DFT results

Q: What does a collision-limit estimate on PBE0-D3(BJ) give for the gas-phase reaction Ru(dmae)3 → Ru(dmae)2 + dmae (dmae: 2-dimethylaminoethoxo) (remark: not checked against measurements; a ground state's spin is unsure)?
A: The log10 of an upper bound on the high-pressure rate constant in s⁻¹ (200 °C) is -3.5, the log10 of an upper bound on the high-pressure rate constant in s⁻¹ (300 °C) is 1.0 and the log10 of an upper bound on the high-pressure rate constant in s⁻¹ (400 °C) is 4.1.

Q: What does a collision-limit estimate on CCSD(T)//PBE0-D3(BJ) give for the gas-phase reaction CHBr3 → CHBr2 + Br (remark: not checked against measurements)?
A: The log10 of an upper bound on the high-pressure rate constant in s⁻¹ (200 °C) is -10.0, the log10 of an upper bound on the high-pressure rate constant in s⁻¹ (300 °C) is -5.2 and the log10 of an upper bound on the high-pressure rate constant in s⁻¹ (400 °C) is -1.8.

Q: What does a collision-limit estimate on ωB97M(2)//PBE0-D3(BJ) give for the gas-phase reaction [Sn(NEt2)2]2 → 2 Sn(NEt2)2 (remark: not checked against measurements)?
A: The log10 of an upper bound on the high-pressure rate constant in s⁻¹ (200 °C) is 6.6, the log10 of an upper bound on the high-pressure rate constant in s⁻¹ (300 °C) is 9.0 and the log10 of an upper bound on the high-pressure rate constant in s⁻¹ (400 °C) is 10.7.

Q: What does a collision-limit estimate on ωB97M-V//PBE0-D3(BJ) give for the gas-phase reaction Ga(NMe2)2 → Ga(NMe2) + NMe2 (remark: not checked against measurements)?
A: The log10 of an upper bound on the high-pressure rate constant in s⁻¹ (200 °C) is 8.1, the log10 of an upper bound on the high-pressure rate constant in s⁻¹ (300 °C) is 9.9 and the log10 of an upper bound on the high-pressure rate constant in s⁻¹ (400 °C) is 11.2.

Q: What does a collision-limit estimate on CCSD(T)//PBE0-D3(BJ) give for the gas-phase reaction Rh(acac)(C2H4)2 → Rh(acac)(C2H4) + C2H4 (acac: acetylacetonato) (remark: not checked against measurements)?
A: The log10 of an upper bound on the high-pressure rate constant in s⁻¹ (200 °C) is -1.0, the log10 of an upper bound on the high-pressure rate constant in s⁻¹ (300 °C) is 2.5 and the log10 of an upper bound on the high-pressure rate constant in s⁻¹ (400 °C) is 4.9.

Q: What does a collision-limit estimate on ωB97M(2)//PBE0-D3(BJ) give for the gas-phase reaction Fe(acac)3 → Fe(acac)2 + acac (acac: acetylacetonato) (remark: not checked against measurements; a ground state's spin is unsure)?
A: The log10 of an upper bound on the high-pressure rate constant in s⁻¹ (200 °C) is -2.6, the log10 of an upper bound on the high-pressure rate constant in s⁻¹ (300 °C) is 1.4 and the log10 of an upper bound on the high-pressure rate constant in s⁻¹ (400 °C) is 4.2.

Task: estimate the a collision-limit estimate on PBE0-D3(BJ) result for the gas-phase reaction WF(OH)5 → WF(OH)4 + OH (remark: not checked against measurements).
Answer: log10 of an upper bound on the high-pressure rate constant in s⁻¹ (200 °C) -18.5, log10 of an upper bound on the high-pressure rate constant in s⁻¹ (300 °C) -12.2 and log10 of an upper bound on the high-pressure rate constant in s⁻¹ (400 °C) -7.8

Q: What does a collision-limit estimate on ωB97M-V//PBE0-D3(BJ) give for the gas-phase reaction Rh(acac)(cod) → Rh(cod) + acac (acac: acetylacetonato, cod: 1,5-cyclooctadiene) (remark: not checked against measurements)?
A: The log10 of an upper bound on the high-pressure rate constant in s⁻¹ (200 °C) is -24.4, the log10 of an upper bound on the high-pressure rate constant in s⁻¹ (300 °C) is -16.3 and the log10 of an upper bound on the high-pressure rate constant in s⁻¹ (400 °C) is -10.6.